Simulation summary

1. Tl4(SeO3)(SeO4) (Cm): r2SCAN+rVV10 bulk modulus B 29 GPa
2. sodium calcium gallium arsenide NaCaGa4As4 (P-3m1, no. 164): DFT (r2SCAN) magnetic moment per atom 0.00 μ_B/atom